Formula; Space group; Functional; DOS near EF (about ±0.2 eV) [states/eV per atom]; Average vF [10⁵ m/s]
W; Im-3m; PBEsol; 0.461; 8.064